| Formula | System | Theory | Remark | Overall ESR hyperfine broadening from In, Ga and H nuclei (standard deviation σ) [mT] | Standard deviation of the complete electron paramagnetic resonance line shape from hyperfine coupling to all indium, gallium and hydrogen nuclei but the single largest contributor [mT] | Effective fraction of the ~170-atom cell over which the spin is delocalised (participation ratio) |
|---|---|---|---|---|---|---|
| low-density amorphous InGaZnO₄ (5.24 g/cm³) | O vacancy holding two H (charge +1; as two H on metals; the missing O was bonded to 2 In and 2 Zn; nearest metals In at 2.0 Å, In at 2.2 Å, Zn at 2.2 Å, Zn at 2.3 Å and Ga at 3.4 Å) | r2SCAN | not checked against measurements; a learned potential made the glass; this form is never the stable one in HSE06 | 13.9 | 8.3 | 0.058 |